First-principles data

## Al2Ga4N4SbP in Cm
DFT-PBE results
remark: doubtful: the cell and its end members may not have kept one structure
E_mix (ref. Ga2AlN2P and Ga2AlN2Sb, both Cm): 28.86 meV/atom